DFT results

With GGA-PBEsol, we obtain for a neutral In-on-P antisite defect (In_P) (site 1 of 3) in monoclinic ordered In0.8Ga0.2P0.6As0.4 in Cm (30-atom supercell) a calculated E_LUMO − E_HOMO of 0.000 eV. With HSE03, we obtain for a neutral missing Ga atom (v_Ga) in hexagonal GaNbC2 in P63mc (32-atom supercell) (remark: doubtful: the moment doesn't fit the electron count, so bands are partly filled on this k-mesh) a calculated E_LUMO − E_HOMO of 0.000 eV, a total spin moment per cell of 1.5 μB and a largest local magnetic moment (spin contribution) of 0.185 μB. With GGA-PBEsol, we obtain for a neutral missing Si atom (v_Si) (site 1 of 6) in monoclinic ordered Si0.5Ge0.5 in Cm (36-atom supercell) a calculated E_LUMO − E_HOMO of 0.000 eV. With GGA-PBEsol, we obtain for a neutral missing As atom (v_As) in rhombohedral ordered AlP0.5As0.5 in R3m (biaxially strained by +1.2% in the (0001) plane ({111} in cubic notation), cell of 52 atoms) (remark: doubtful) a calculated E_LUMO − E_HOMO of 0.130 eV. With WC, we obtain for hexagonal Ni3Zn2O8 in P63mc a calculated E_LUMO − E_HOMO of 0.089 eV. Calculations on trigonal Sn3Se2Te in P-3m1 with GGA-PBEsol yield a calculated E_LUMO − E_HOMO of 0.073 eV. Calculations on a neutral Sn-on-C antisite (site 1 of 3) in SnC in P63mc (36-atom cell) with rVV10 yield a calculated E_LUMO − E_HOMO of 0.172 eV. With r²SCAN, we obtain for Ga substituting for Zn in RbZn4As3 in P4/mmm (6.25% Ga) a calculated E_LUMO − E_HOMO of 0.000 eV.